Simulation summary

LDA on r2SCAN+rVV10 geometries predicts that an antipolar Pbca ZrO2 (001) slab in vacuum (6 cation layers) (indexed on a 10.1 × 5.3 × 5.1 Å cell, bare, doped with 2 N for O and 1 O vacancy per 53 Å² cell, dopants in the outermost cation layer) (remark: the same calculation in r2SCAN+rVV10 missed its lab check; includes a lasting rearrangement of the host; the doped film is only metastable with the dopants in the middle; includes a rearrangement of a face with the dopants in the middle) has a ΔE_seg referenced to the centre of the slab (negative favours segregation) of -0.624 eV per N.